First-principles data

hybrid DFT (HSE06) gives electrons trapped by the film itself in a-La2Si2O7 (mean over sites) (remark: this method failed its lab check; a learned potential made the glass) an effective correlation energy U (charge -1) of -0.01 eV.

DFT (r2SCAN) gives amorphous Ge45Sb11Se29Te15 (remark: a learned potential made the glass) a static dielectric constant of 27.155.

r2SCAN+rVV10 predicts that amorphous hafnium silicon aluminum oxide (Si/(Hf+Si+Al) = 0.35, Al/(Hf+Si+Al) = 0.17) (remark: a learned potential made the glass) has a density of 5.94 g/cm³.

r2SCAN+rVV10 gives amorphous Si80N20 at 2.373 g/cm³ (remark: a learned potential made the glass; this method failed its lab check; its conductivities tend to be low) a Allen-Feldman thermal conductivity at 300 K of 0.767 W/(m K) and a thermal diffusivity at 300 K of 0.444 mm²/s.

r2SCAN with HSE06's shift gives a-ZrAlHfON (21.5 at.% Zr, 8.7 at.% Al, 6.2 at.% Hf, 54.1 at.% O and 9.5 at.% N) (remark: a learned potential made the glass) a computed Tauc gap of 4.049 eV and a refractive index at 633 nm of 2.194.

r2SCAN+rVV10 gives a-Ge-Se-Te-As (24 at.% Se, 24 at.% Te and 8 at.% As, balance Ge) (remark: a learned potential made the glass; its conductivities tend to be high) a Cahill-Pohl minimum thermal conductivity at 300 K of 0.33 W/(m K), a Cahill-Pohl minimum thermal conductivity at high temperature of 0.34 W/(m K), a longitudinal speed of sound of 2.71 km/s and a transverse speed of sound of 1.50 km/s.

DFT (r2SCAN) predicts that amorphous silicon aluminum phosphorus oxide (Al/(Si+Al+P) = 0.28, P/(Si+Al+P) = 0.21) (remark: a learned potential made the glass) has a static dielectric constant of 4.220.

r2SCAN+rVV10 predicts that a-ZTO (Sn:Zn = 67:33) (remark: a learned potential made the glass; this method failed its lab check; its conductivities tend to be low) has a Allen-Feldman thermal conductivity (600 K) of 0.901 W/(m K).

r2SCAN+rVV10 predicts that a-SiN0.299 (density 2.250 g/cm³) (remark: a learned potential made the glass) has a Young's modulus of 120.197 GPa, a mean coordination of 3.697, a mean bond length of 2.168 Å, a formation energy of -0.152 eV/atom and a pressure of -5.170 GPa.

hybrid DFT (HSE06) predicts that the O vacancy (V_O) in a-HfO2 (remark: this method missed its lab check; a learned potential made the glass; only 6 of 12 sites gave a value) has a standard deviation over sites of the vertical level above valence band (charge -1 to -2) of 0.20 eV.

r2SCAN+rVV10 predicts that a-SiCaON (29.3 at.% Si, 13.2 at.% Ca, 28.7 at.% O and 28.7 at.% N) (remark: a learned potential made the glass) has an electronic dielectric constant of 3.31 and a static dielectric constant of 9.36.

r2SCAN+rVV10 predicts that a-Se-Sn (8 at.% Sn, balance Se) (remark: a learned potential made the glass) has a density of 4.375 g/cm³, a Young's modulus of 13.514 GPa, a mean coordination of 2.167, a mean bond length of 2.425 Å and a formation energy of 0.004 eV/atom.

r2SCAN+rVV10 gives amorphous Si76H24 at 2.329 g/cm³ (remark: a learned potential made the glass) a harmonic heat capacity (100 K) of 0.308 J/(g K), a harmonic heat capacity (150 K) of 0.476 J/(g K), a harmonic heat capacity (200 K) of 0.615 J/(g K), a harmonic heat capacity (250 K) of 0.720 J/(g K), a harmonic heat capacity (300 K) of 0.797 J/(g K) and a harmonic heat capacity (400 K) of 0.895 J/(g K).

r2SCAN with HSE06's shift predicts that amorphous silicon aluminum magnesium oxide (Al/(Si+Al+Mg) = 0.28, Mg/(Si+Al+Mg) = 0.1) (remark: a learned potential made the glass) has a computed Tauc gap of 6.382 eV and a refractive index at 633 nm of 1.549.

hybrid DFT (HSE06) gives amorphous silicon aluminum tantalum oxide (Al/(Si+Al+Ta) = 0.21, Ta/(Si+Al+Ta) = 0.2) (remark: a learned potential made the glass) a computed gap with tail states of 4.791 eV.

r2SCAN+rVV10 predicts that a-SiB0.354C0.5N0.229 (density 2.307 g/cm³) (remark: a learned potential made the glass; this method failed its lab check; its conductivities tend to be low) has a Allen-Feldman thermal conductivity (600 K) of 0.989 W/(m K).

r2SCAN+rVV10 predicts that amorphous silicon calcium zirconium oxide (Ca/(Si+Ca+Zr) = 0.33, Zr/(Si+Ca+Zr) = 0.09) (remark: a learned potential made the glass; this method failed its lab check; its conductivities tend to be low) has a Allen-Feldman thermal conductivity (600 K) of 0.933 W/(m K).

DFT (r2SCAN) gives Ni-Zr metallic glass (33 at.% Zr, balance Ni) (remark: a learned potential made the glass; some cells are partly ordered) a density of 8.10 g/cm³.

r2SCAN+rVV10 gives amorphous Ta78Hf17Si5 oxide (remark: a learned potential made the glass) a harmonic heat capacity (500 K) of 0.351 J/(g K) and a harmonic heat capacity (600 K) of 0.364 J/(g K).

r2SCAN with HSE06's shift gives amorphous Zr61Nb20Hf19 oxide (remark: a learned potential made the glass) a computed Tauc gap of 4.450 eV and a refractive index at 633 nm of 2.196.

r2SCAN+rVV10 predicts that amorphous zirconium hafnium barium oxide (Hf/(Zr+Hf+Ba) = 0.38, Ba/(Zr+Hf+Ba) = 0.08) (remark: a learned potential made the glass) has a density of 6.91 g/cm³.

DFT (r2SCAN) predicts that amorphous tantalum silicon hafnium oxide (Si/(Ta+Si+Hf) = 0.31, Hf/(Ta+Si+Hf) = 0.25) (remark: a learned potential made the glass) has a static dielectric constant of 13.299.

r2SCAN+rVV10 gives a-SiMgON (33.2 at.% Si, 2.9 at.% Mg, 53 at.% O and 10.9 at.% N) (remark: a learned potential made the glass) a mean Born charge (Mg) of 1.99 e, a mean Born charge (N) of -1.99 e, a mean Born charge (O) of -1.69 e and a mean Born charge (Si) of 3.16 e.

r2SCAN+rVV10 gives amorphous hafnium aluminum zirconium oxide (Al/(Hf+Al+Zr) = 0.36, Zr/(Hf+Al+Zr) = 0.05) (remark: a learned potential made the glass) a density of 7.46 g/cm³.